DFT (r2SCAN) predicts that the point defect C_i in monoclinic ZrO2 (net spin 0 μB at charge +4 and 1 μB at charge +3, in a metastable form at charge +3) (remark: one charge is never the lowest (negative U); such barriers missed their lab check, and real ones can be far lower) has a Marcus barrier for electron capture in charge state +4 of 0.01 eV. DD-r2SCAN gives the Ge_Si-Cu_i associate in diamond cubic Si (space group Fd-3m) (net spin 0 μB at charge +1 and 1 μB at charge 0) (remark: such barriers missed their lab check, and real ones can be far lower) a Marcus barrier for electron capture in charge state +1 of 0.74 eV. hybrid DFT (HSE06) gives the Mg_C-H_i associate in cubic diamond (C) (net spin 2 μB at charge +1 and 1 μB at charge 0) (remark: such barriers missed their lab check, and real ones can be far lower) a hole capture barrier from Marcus theory (initial charge state 0) of 1.39 eV. DD-r2SCAN predicts that the point defect Sc_Ti in anatase TiO2 (net spin 1 μB at charge 0 and 0 μB at charge -1) (remark: the same atoms are lower as another defect; from an extrapolated curve; such barriers missed their lab check, and real ones can be far lower) has a Marcus barrier for electron capture in charge state 0 of 0.48 eV.